Calculated properties

r²SCAN+rVV10 gives a W atom (bonded to 6 F, and to O of the surface) of intact adsorbed WF6 on amorphous HfO2 surface with F at an areal density of 6.7 atoms/nm² (areal coverage of 0.84 per square nanometer) (remark: one small patch, and a learned potential made the glass; the surface is metastable, as it has a lower form; a bond of the surface opens) a shortest bond length W-F of 1.83 Å, a longest bond length W-F of 2.11 Å, a bond length W-O (to the surface) of 1.80 Å and a height above the adsorbate-free surface's top heavy atom of -0.9 Å.